HSE12 gives the (10-10) surface plane of Nb-Ru-Co compound Nb₂RuCo₃ in P6₃/mmc (12.4 Å thick) a density of states within about 0.2 eV of the Fermi energy of 0.332 states/eV per atom, a spin polarisation near the Fermi level of 9.90 % and a largest atomic spin magnetic moment of 2.330 μB. hybrid DFT (HSE06) gives In₄Nb₂VPO₁₆ in Imm2 a volume of 14 A^3/atom.